Computed values

At the r²SCAN level, Ba$_{3}$AlO$_{4}$ (space group Pnma, No. 62) shows a mean phonon frequency (Ba) of 96 cm-1, a mean phonon frequency (Al) of 485 cm-1 and a mean phonon frequency (O) of 349 cm-1.